Computed values

At the HISS + transition-state theory with a kT/h prefactor level, an intact Si–O bond close to the SiO2/polar-face 4H-SiC interface in model 3 (0.2 Å into the amorphous SiO2 from interface 1, the Si face, (0001), of 4H-SiC against SiO2, total charge 0, reaction: Si-O + NH3 → Si-NH2 + H-O) (remark: one path at one site in one model; the bonds that change differ from those named; not checked against measurements) shows a log10 of the zero-point-corrected forward rate per second (at 125 °C) of -14.9, a log10 of the zero-point-corrected forward rate per second (at 400 °C) of -3.3, a log10 of the zero-point-corrected reverse rate per second (at 125 °C) of -2.1 and a log10 of the zero-point-corrected reverse rate per second (at 400 °C) of 4.3.
According to HISS + transition-state theory with a kT/h prefactor, a regular O site near the GeO2/Ge(001) interface (0.8 Å into the Ge from interface 2, total charge +1, reaction: H in a bond of the channel → H on the interface's O) (remark: one path at one site in one model; the bonds that change differ from those named; not checked against measurements) has a log10 of the zero-point-corrected forward rate per second (at 125 °C) of -3.2, a log10 of the zero-point-corrected forward rate per second (at 400 °C) of 3.6, a log10 of the zero-point-corrected reverse rate per second (at 125 °C) of -15.4 and a log10 of the zero-point-corrected reverse rate per second (at 400 °C) of -3.6.
At the RPBE + transition-state theory with a kT/h prefactor level, an As3≡Ga• dangling bond near the Al2O3/In0.5Ga0.5As(110) interface (1.2 Å into the In0.5Ga0.5As from interface 1, the upper (110) face of In0.5Ga0.5As against Al2O3, total charge 0, reaction: Ga-H + H′2 → Ga-H′ + HH′) (remark: one path at one site in one model; not checked against measurements) shows a log10 of the zero-point-corrected forward rate per second (at 125 °C) of 4.0, a log10 of the zero-point-corrected forward rate per second (at 400 °C) of 7.9, a log10 of the zero-point-corrected reverse rate per second (at 125 °C) of -3.2 and a log10 of the zero-point-corrected reverse rate per second (at 400 °C) of 3.6.
At the RPBE + transition-state theory with a kT/h prefactor level, V_O near the SiO2/Si0.5Ge0.5(001) interface, Si0.5Ge0.5 strained to Si (0.9 Å into the Si0.5Ge0.5 from interface 1, total charge 0, reaction: Si-Si + HCl → Si-Cl + H-Si) (remark: one path at one site in one model; not checked against measurements) shows a log10 of the zero-point-corrected forward rate per second (at 125 °C) of 6.6, a log10 of the zero-point-corrected forward rate per second (at 400 °C) of 9.4, a log10 of the zero-point-corrected reverse rate per second (at 125 °C) of -6.3 and a log10 of the zero-point-corrected reverse rate per second (at 400 °C) of 1.8.